DFT results

silicon on the gallium site near the interface of Si3N4 on polar-face GaN, 3.3 Å from the Si3N4/Ga-face GaN(0001) interface (interface 1), on the GaN side / r2SCAN (remark: one site in one model; shallow levels aren't counted) / sole stable charge state within the GaN band gap 1 e
substitutional S on the site of a threefold N with three Ga neighbours, near the interface between Al2O3 and GaN(0001), 1.2 Å from the Al2O3/N-face GaN(000-1) interface (interface 2), on the GaN side / HISS (remark: one site in one model; shallow levels aren't counted) / sole stable charge state within the GaN band gap 0.00 e